formula; symmetry; method; remark; energy of mixing from AgHgPS4 and AgHgPSe4 in the Pc structure [meV/atom]
Ag2Hg2P2Se7S; P1; DFT-HSE06; doubtful: it includes the strain energy of another functional's geometry; 2.234